Simulation summary

PBEsol with Hubbard-I f levels run on cubic CsEu₂F₇ (space group Fd-3m, no. 227) finished: calculated gap in the Hubbard-I limit, where it is zero or a 4f level sets it = 4.9 eV